{"formula": "cubic Re1 S1 Te1", "sg": "F-43m, cubic", "case": "temperature: 600, bands: hse06, carriers: holes, doping: 19", "xc": "phonons at Γ and the response to a field (r2SCAN+rVV10)", "zero-frequency dielectric constant ε(0) given to AMSET": 16.1, "effective polar optical phonon energy [meV]": 23}
{"formula": "orthorhombic RuTe2", "case": "temperature: 900, bands: hse06, carriers: electrons, doping: 19", "xc": "phonons at Γ and the response to a field (r2SCAN)", "zero-frequency dielectric constant ε(0) given to AMSET": 24.0, "effective polar optical phonon energy [meV]": 29}